Calculated properties

Calculations on SrO₂ (space group No. 63) with hybrid DFT (HSE06) yield a computed Eg of 4.44 eV.